First-principles data

When langasite-type Sr₃Ga₃NbSi₂O₁₄ is calculated with HSE06 hybrid DFT, the calculated least direct gap is 5.50 eV, the density is 4.61 g/cm³ and the energy above competing phases is -10 meV/atom. In the lab, it shows a density of 4.65 g/cm³ (langasite type, single crystal, 298 K).